DFT results

Calculations on monoclinic tetrafluorobenzene (C$_{6}$H$_{2}$F$_{4}$) (space group P2$_{1}$/c, No. 14) (pressure: 2 GPa) with PET-OMat-S+D3(BJ) (machine-learned potential) (remark: without LO-TO splitting) yield an ω$_{max}$(Γ) of 3231 cm⁻¹. Calculations on trigonal Ta$_{2}$CSeTe (space group P3m1, No. 156) with rev-vdW-DF2 yield a density of states within about 0.2 eV of the Fermi energy of 0.190 states/eV per atom, an isotropic shear modulus μ (Hill approximation) of 50.57 GPa, a Hill-averaged Young's modulus of 120.9 GPa, an elastic stiffness coefficient c$_{11}$ of 234.5 GPa, an elastic stiffness coefficient c$_{12}$ of 41.58 GPa and an elastic stiffness coefficient c$_{13}$ of 18.73 GPa. With HSE06, we obtain for hexagonal Bi$_{2}$Si$_{3}$O$_{9}$ (space group P6$_{3}$/m, No. 176) ((10$\bar{1}$0) biaxial strain, ε = +0.75%) a calculated minimum direct band gap of 5.068 eV. With HSE06, we obtain for rhombohedral gadolinium aluminum hydride GdAlH$_{6}$ (space group R$\bar{3}$m, No. 166) (remark: doubtful: it includes the strain energy of another functional's geometry) a heat of formation of -0.32 eV/atom. With optPBE-vdW, we obtain for monoclinic Te$_{2}$PtS$_{6}$ (space group C2/m, No. 12) (uniaxially strained by +1.5% along [010]) a volume per atom of 24.7 Å³ per atom. Calculations on orthorhombic lanthanum ferrite (LaFeO$_{3}$) (space group Imma, No. 74) with PBEsol+U yield a net magnetic moment μ of 1.00 μ_B/atom. In experiments on LaFeO3 (orthorhombic perovskite, Pnma), the saturation moment per atom is 0.0088 μB (single crystal, in a saturating field, weak ferromagnetic moment of canted antiferromagnet). Calculations on monoclinic rubidium silver thallium fluoride Rb$_{2}$AgTlF$_{6}$ (space group C2/m, No. 12) (uniaxially strained by +2% along [100]) with PBEsol+D3 yield a calculated minimum direct band gap of 0.908 eV. With optB88-vdW, we obtain for rhombohedral Ga$_{6}$AlSb$_{6}$As (space group R3m, No. 160) (pressure: 2 GPa) a density of states within about 0.4 eV of the Fermi energy of 0.052 states/eV per atom. With vdW-DF-cx, we obtain for tetragonal barium gold tin arsenide Ba$_{2}$Au$_{3}$Sn$_{4}$As (space group P$\bar{4}$m2, No. 115) a heat of formation of -0.63 eV/atom. With PET-OMAD-S (machine-learned potential), we obtain for Zn3Lu4Ga (space group P4/mmm) a heat of formation of -0.46 eV/atom. With N12, we obtain for rhombohedral Hg$_{2}$Zn$_{3}$S$_{2}$Te$_{3}$ (space group R3m, No. 160) (uniaxially strained by -3% along [1$\bar{1}$00]) a volume per atom of 26.9 Å³ per atom. Calculations on tetragonal Ti$_{2}$FeIr$_{2}$CoAl$_{2}$ (space group P$\bar{4}$m2, No. 115) with MACE-MPA-0 (machine-learned potential) yield a volume per atom of 13.6 Å³ per atom. With r2SCAN, we obtain for rhombohedral intermetallic Sr$_{2}$Cu$_{2}$Al (space group R$\bar{3}$m, No. 166) ((0001) biaxial strain, ε = +1.2%) a volume per atom of 30.0 Å³ per atom. Calculations on trigonal diphosphorus triselenide (P$_{2}$Se$_{3}$) (space group P$\bar{3}$m1, No. 164) with r2SCAN (remark: doubtful: the gap is so narrow that the bands may be inverted) yield a reciprocal of the direction-averaged inverse hole effective mass of 0.334 m₀. With HSE06+D3, we obtain for triclinic C$_{7}$H$_{16}$F$_{3}$NO$_{3}$S (space group P$\bar{1}$, No. 2) (pressure: 1 GPa) a calculated minimum direct band gap of 8.192 eV. Calculations on Pb2AlNbO6 (space group Fm-3m) (+2.4% uniaxial strain along [110]) with HSE06 yield a density of 8.631 g/cc, a nearest-neighbor distance averaged over all atoms of 2.104 Å, a minimum distance from Al to its nearest neighbors of 1.903 Å, a longest Al–X distance (X = first-shell neighbor) of 1.961 Å and an average lateral strain of -0.606 %.